With DFT (r2SCAN), we obtain for Sr3Mn2O7 (I4/mmm, no. 139) a magnetic moment of 0.00 μB/atom.
With hybrid DFT (HSE06), we obtain for La2CdZnTi2O9 (P2_1/c, no. 14) a magnetic moment of 0.00 μB/atom.
Calculations on YCoGe2 (Cmcm) with DFT (r2SCAN) yield a magnetic moment of 0.00 μB/atom.
Calculations on Ti5NbTe2 (P-4m2) with r2SCAN+rVV10 yield a magnetic moment of 0.00 μB/atom.
With DFT (r2SCAN), we obtain for Mg2CdIn6Ge3P12 (I-42m, no. 121) a magnetic moment of 0.00 μB/atom.
With r2SCAN+rVV10, we obtain for B4O3N2 (P2_1/m, no. 11) a magnetic moment of 0.00 μB/atom.
With DFT (r2SCAN), we obtain for Al2Re2O9 (Cmc2_1, no. 36) a magnetic moment of 0.00 μB/atom.
With DFT (r2SCAN), we obtain for W9N (Amm2) a magnetic moment of 0.00 μB/atom.
Calculations on Ba2Pb5Te2 (P4/nmm, no. 129) with r2SCAN+rVV10 yield a magnetic moment of 0.00 μB/atom.
Calculations on Be2Al (P6_3/mmc, no. 194) with DFT (r2SCAN) yield a magnetic moment of 0.00 μB/atom.
Calculations on ordered InSb0.125P0.875 (P3m1, no. 156) with r2SCAN+rVV10 yield a magnetic moment of 0.00 μB/atom.
Calculations on KBO2 (potassium metaborate) (R-3c, no. 167) with DFT (r2SCAN) yield a magnetic moment of 0.00 μB/atom.
Calculations on KZr5N6 (P-3m1) with DFT (r2SCAN) yield a magnetic moment of 0.00 μB/atom.
Calculations on Sr2HfO4 (Pbam, no. 55) with DFT (r2SCAN) yield a magnetic moment of 0.00 μB/atom.
With r2SCAN+rVV10, we obtain for Zn2PdO3 (Immm, no. 71) a magnetic moment of 0.00 μB/atom.
With hybrid DFT (HSE06), we obtain for Tl2Si2O5 (Pbcn, no. 60) a magnetic moment of 0.00 μB/atom.